Computed values

According to r2SCAN+SOC, a substitutional Au impurity at the Zn site in Pd2 Sc1 Zn3 (P6/mmm, hexagonal) (site fraction 1/18) has a density of states within about 0.4 eV of the Fermi energy of 0.507 states/eV per atom.

At the vdW-DF3-opt2 level, As4 Ca1 Ni1 Pd1 Sr1 (P1, triclinic) shows a density of states within about 0.4 eV of the Fermi energy of 0.385 states/eV per atom.

At the MS-PBEl level, neutral antisite Ga on the Hf sublattice (site 1 of 2) in As1 Ga1 Hf4 N2 (P$\bar{6}$m2, hexagonal) (cell size N$_{atoms}$ = 32) shows a density of states within about 0.4 eV of the Fermi energy of 0.327 states/eV per atom.

At the r2SCAN+SOC level, a neutral N monovacancy (site 2 of 2) in N4 Y3 Zr2 (P$\bar{3}$m1, trigonal) (cell size N$_{atoms}$ = 36) shows a density of states within about 0.4 eV of the Fermi energy of 0.394 states/eV per atom.

According to hybrid DFT (HSE06), a substitutional Al impurity at the Ga site in Ag2 Ba1 Ga2 Mg2 (R$\bar{3}$m, rhombohedral) (site fraction 1/8) has a density of states within about 0.4 eV of the Fermi energy of 0.457 states/eV per atom.

At the MS-PBEl level, Au2 Ba1 Sn1 (R$\bar{3}$m, rhombohedral) shows a density of states within about 0.4 eV of the Fermi energy of 0.451 states/eV per atom.

According to r2SCAN+SOC, a neutral Te monovacancy (site 2 of 3) in Ag3 Si1 Te4 (Pmn2$_{1}$, orthorhombic) (cell size N$_{atoms}$ = 32) has a density of states within about 0.4 eV of the Fermi energy of 0.376 states/eV per atom.

According to r2SCAN+rVV10, Hf substituting for Ni in LaNiO3 (R-3c) (12.5% Hf) has a density of states within about 0.4 eV of the Fermi energy of 0.238 states/eV per atom.